Computed values

Calculations on Ba3Pd2Au3 (space group Cmcm) (wavelength: 633, thickness: 10) with DFT-PBEsol yield a least plasma energy over polarisations of 2.02 eV, a ratio of the second-greatest to the greatest of the three principal plasma energies of 0.93, a reflectance at 633 nm of 41 %, a plasmonic quality −ε1/ε2 at 633 nm of 0.00, a lightness L* of 70 and a redness a* of -2.
Calculations on CeBN (space group Cmcm) with DFT-r2SCAN yield an energy of formation of -1.35 eV/atom.